Calculated properties

HSE06 on r2SCAN geometries run on amorphous phase of InGaZnO4 (3 K/ps quench), Zn atom (bonded to 4 O; 3.97 Å from the defect) at interstitial H (charge -1; as a hydroxyl; nearest metals Ga at 2.6 Å, Ga at 2.6 Å, Zn at 3.1 Å, Zn at 3.1 Å and Zn at 3.2 Å) (remark: such values missed their lab check; a learned potential made the glass; metals trap two of the electrons, and in HSE06 such forms are almost never as stable as charge +1; includes a lasting rearrangement of the glass) finished: ⁶⁷Zn quadrupolar coupling constant C_Q = 29.9 MHz